According to PBEsol on HSE06 geometries, a Si dangling bond (backed by three Si, a centre of the Pb family) (charge 0; spin moment 1 μB; 0.9 Å into the Si from the interface; nearest its centre are Si at 0.0 Å, Si at 2.3 Å and Si at 2.3 Å) in a stack of SiO2 on Si(001) under 1.5% biaxial tension (remark: atoms' shifts narrowly missed their lab check; one small model of the interface) has an initial-state contribution to the defect-induced Si 2p binding-energy shift of an atom 0.0 Å from the defect's center of 0.13 eV, an initial-state contribution to the defect-induced Si 2p binding-energy shift ΔE_B, averaged over 2 atoms at a distance of 2.3 Å from the defect center of 0.03 eV, an initial-state contribution to the defect-induced Si 2p binding-energy shift of an atom 2.4 Å from the defect's center of 0.01 eV, an initial-state contribution to the defect-induced O 1s binding-energy shift of an atom 3.1 Å from the defect's center of -0.01 eV, an initial-state contribution to the defect-induced O 1s binding-energy shift of an atom 3.5 Å from the defect's center of 0.01 eV and an initial-state contribution to the defect-induced Si 2p binding-energy shift of an atom 3.7 Å from the defect's center of -0.01 eV.